{"compound": "Mo2Se3Te", "space_group": "P3m1, trigonal", "system": "[11-20] axis strained uniaxially by +1%", "method": "SevenNet-0+D3(BJ) (machine-learned potential)", "volume [Å³/atom]": 21.3}